Computed values

Q: What does WC give for hexagonal Au2Ba2CS [P-6m2, #187] (on the lattice of Ba2Ag2CS)?
A: The theoretical electronic band gap is 0.0 eV.

Q: What does PBE give for monoclinic ordered Hf0.5Zr0.5N [C2/m, #12] (-3.6% uniaxial strain along [010])?
A: The longest Zr–neighbour distance in the first coordination sphere is 2.313 Å and the mean ε_trans is 1.005 %.